At the HSE level, a (110) slab of cubic GdHg (#221) (film 7.8 angstroms in thickness) (remark: doubtful: it includes the strain energy of another functional's geometry) shows a surface energy of 0.91 J/m².

According to r²SCAN, Zr_{Ti} (site 1 of 2) in rhombohedral Ti4MoC5 (#166) (8.33% Zr doping) has a lattice constant a of 3.077 Å, a lattice constant c of 37.90 Å, a mean distance from the doped site to its 6 nearest neighbours of 2.247 Å and a change in volume per atom of 2.007 %.

According to vdW-DF-cx, the (110) surface of Ta5Fe (P4/mmm) (4.5 Å film) has a work function of 4.10 eV.

At the vdW-DF-cx level, the (100) surface of MgCd4O5 (I-4) (3.9 Å film) shows an electron affinity of 4.87 eV.

At the rMS-RPBEl level, neutral V_{W} (site 1 of 3) in monoclinic NbW3SSe7 (#6) (simulation box of 24 atoms) (remark: doubtful: the cell, or its vacuum, may be too small for this result) shows a density of states within about 0.4 eV of the Fermi level of 0.173 states/eV per atom.

According to r²SCAN, the (11-20) surface of Hf2PSe (R3m) (5.4 Å film) has a work function of 3.68 eV.

According to LDA, a (010) slab of orthorhombic ordered Cd0.2Hg0.4Zn0.4Se (#44) (film 4.2 angstroms in thickness) has a surface energy of 0.34 J/m².

At the rVV10 level, a two-dimensional (2D) nanosheet of monoclinic TiSn4S9Se (#8) (layer number N = 1) (remark: doubtful: the gap is so narrow that the bands may be inverted) shows a hole mass (harmonic mean over directions) of 0.298 m_e.

At the HSEsol level, orthorhombic Sr2HgAsSb (#36) shows a calculated smallest direct gap of 0.380 eV.

At the r²SCAN+SOC level, a (010) slab of monoclinic Sc3SiSe2 (#15) (film 5.7 angstroms in thickness) (remark: doubtful: it includes the strain energy of another functional's geometry) shows a surface energy of 1.59 J/m².

According to r²SCAN+rVV10, the (110) surface of CrMnAl2 (P4mm) (8.2 Å film) has a calculated band gap of 0.00 eV.

At the GGA-PBEsol level, orthorhombic Hf2TiVO8 (#47) shows a density of states within about 0.4 eV of the Fermi level of 0.233 states/eV per atom, a spin polarisation near the Fermi level of 96.49 % and a largest spin moment on one atom of 0.818 μB.